Simulation summary

clean Ge(100)-p(2×2) buckled-dimer surface after addition of 1.6 O atoms per nm², recoil ejection of Ge from the surface, 0 K, 1.28 nm² cell, Ge kicked outward along the normal, 3 Ge-Ge and 2 Ge-O bonds to the surface, 0.82 Å below the topmost atom
functional: DFT-r2SCAN
mean length of its Ge-Ge bonds to the surface (before the kick): 2.61 Å
mean length of its Ge-O bonds to the surface (before the kick): 1.90 Å
mean Bader charge of the O bonded to it (before the kick): -1.19 e